DFT results

| Crystal | Case | Method | Remark | Solution energy (taking up fluorite CeO2 and giving off monoclinic HfO2) [eV per Ce] |
|---|---|---|---|---|
| vacuum-separated HfO2 (001) slab containing 6 cation planes and constructed from the non-centrosymmetric orthorhombic structure (space group Pca2_1) | polar axis c, 1×2 cell, with 2 × (OH⁻ added on the positive face and H⁺ added on the negative face), doped with 1 Ce for Hf per 52 Å² cell, dopants in the outermost cation layer at the polarization's negative face | LDA on r2SCAN+rVV10 geometries | not checked against measurements | -0.559 |